First-principles data

At the rev-vdW-DF2 level, the band of the Ge-H stretch of GeH bonded to Ge and two Si (one mode per cell) at the reacting site after the step SiH3CH3(g) → SiH2CH3* + H* (at the two atoms of one dimer (bare Ge and bare Ge)) on otherwise H-covered Si(001)-2×1 (2.4 nm² cell) (remark: the product may have lower forms) shows a ⟨d⟩ of the stretching bonds of 1.555 Å.

According to PBEsol, the band of the antisymmetric C-H stretch of CH3 bonded to N (the 3rd highest in wavenumber of 3 such; 4 modes per cell) at the reacting site after the step N-H* + HfCp(NMe2)3 → N-Hf(C5H5)(NMe2)2* + HNMe2 on β-phase Si₃N₄ (0001) surface with areal densities of 6.0 NH₂/nm² and 6.0 NH/nm² (in-plane cell area of 1.5 nm²) (remark: the product may have lower forms) has a ⟨d⟩ of the stretching bonds of 1.113 Å.

At the HSE06-D3(BJ) level, the band of the O-H stretch of hydrogen-bonded OH bonded to Si (the higher in wavenumber of 2 such; 2 modes per cell) on amorphous SiO₂ surface carrying 4.1 × 10¹⁴ OH/cm² (in-plane cell area of 1.5 nm²) (remark: one small patch, and a learned potential made the glass) shows a ⟨d⟩ of the stretching bonds of 0.968 Å.

According to r2SCAN+rVV10, the band of the O-H stretch of hydrogen-bonded OH2 bonded to Ga (the 2nd highest in wavenumber of 5 such; one mode per cell) on GaN(0001), with OH on three in four of the top Ga atoms and H2O on the rest (1.0 nm² cell) (remark: the slab has an unscreened polarization field) has a ⟨d⟩ of the stretching bonds of 1.007 Å, a bond-projected interatomic force constant in Cartesian coordinates of 31.5 eV/Å² and a length of the H···O hydrogen bond of 1.71 Å.

At the r2SCAN+rVV10 level, the band of the O-H stretch of hydrogen-bonded OH bonded to two Hf (2 modes per cell) at the reacting site before the step O-H* + MoO2Cl2 → O-MoO2Cl* + HCl on OH-covered monoclinic HfO₂(1̄11) (2.3 terminal OH nm⁻², 2.3 bridging OH nm⁻²) (in-plane cell area of 1.3 nm²) shows a ⟨d⟩ of the stretching bonds of 0.997 Å, a bond-projected interatomic force constant in Cartesian coordinates of 34.0 eV/Å² and a length of the H···O hydrogen bond of 1.73 Å.

At the PBEsol level, the band of the symmetric Si-H stretch of SiH3 bonded to Ge (2 modes per cell) at the reacting site after the step Si2H6(g) → SiH3* + SiH3* (at the two atoms of one dimer (bare Ge and bare Ge)) on Ge(001)-(2×1):H surface (termination intact outside the sites involved) (in-plane cell area of 2.6 nm²) (remark: the product may have lower forms) shows a ⟨d⟩ of the stretching bonds of 1.500 Å.

At the PBEsol level, the band of the symmetric C-H stretch of CH3 bonded to Si (3 modes per cell) at the reacting site after the step SiMe3(NMe2) → SiMe3* + NMe2* on pristine α-Al₂O₃(0001) (in-plane cell area of 1.4 nm²) (remark: the product may have lower forms) shows a ⟨d⟩ of the stretching bonds of 1.104 Å.

According to PBEsol, the band of the Al-N stretch of NH bonded to Al and N (mixed with the skeletal bend at NH2 bonded to Al and N; one mode per cell) at the reacting site after the step N2H4(g) → N2H3* + H* (at two bonded surface atoms (bare Al and bare N)) on clean AlN(10-10) (in-plane cell area of 1.2 nm²) (remark: the product may have lower forms) has a ⟨d⟩ of the stretching bonds of 1.890 Å.